First-principles data

Q: What does DFT-PBE give for a (001)-oriented slab of LiAg2 (thickness ≈ 14 Å, indexed as {0001} in the underlying hexagonal cell)?
A: The density of states within about 0.2 eV of the Fermi level is 0.299 states/eV per atom.

Q: What does WC give for an ultrathin sheet of 1T'-molybdenum ditelluride (1 layer thick)?
A: The density of states within about 0.2 eV of the Fermi level is 0.260 states/eV per atom.

Q: What does RPBE+SOC give for the (010) facet of orthorhombic V3Ga (vanadium-gallium) in Cmmm (thickness t = 4.2 Å)?
A: The density of states within about 0.2 eV of the Fermi level is 1.108 states/eV per atom.

Task: estimate the DFT (LDA) result for trigonal In2AlPSb2 in P3m1.
Answer: density of states within about 0.2 eV of the Fermi level 0.066 states/eV per atom

Task: estimate the DFT-PBE result for monoclinic InSn(010) surface in C2/m (thickness t = 6.8 Å).
Answer: density of states within about 0.2 eV of the Fermi level 0.481 states/eV per atom

Task: estimate the DFT-PBE result for tetragonal VNbO4(100) surface in I-4m2 (thickness t = 5.8 Å) (remark: doubtful).
Answer: density of states within about 0.2 eV of the Fermi level 0.236 states/eV per atom and spin polarisation near the Fermi level 56.54 %

Task: estimate the DFT (LDA) result for monoclinic HfTaSe2Te2 in Pm.
Answer: density of states within about 0.2 eV of the Fermi level 0.457 states/eV per atom

Q: What does DFT-PBE give for tetragonal HfSiTe (hafnium silicon telluride) in P4/nmm?
A: The density of states within about 0.2 eV of the Fermi level is 0.242 states/eV per atom.

Task: estimate the DFT-r2SCAN result for a (10-10)-oriented slab of Sc2VN3 (≈8-Å-thick layer, film plane {211} in the underlying cubic frame).
Answer: density of states within about 0.2 eV of the Fermi level 0.412 states/eV per atom

Task: estimate the DFT (LDA) result for the (001) surface of Ta2TiC3 in I4/mmm (13.2 Å film).
Answer: density of states within about 0.2 eV of the Fermi level 0.328 states/eV per atom

Q: What does DFT-PBEsol give for the (010) surface of MoGeSi in Cmmm (4.0 Å film)?
A: The density of states within about 0.2 eV of the Fermi level is 1.279 states/eV per atom.

Q: What does DFT-PBEsol give for monoclinic VW3Ge2Si6(100) surface in C2/m (thickness t = 7.9 Å)?
A: The density of states within about 0.2 eV of the Fermi level is 0.635 states/eV per atom.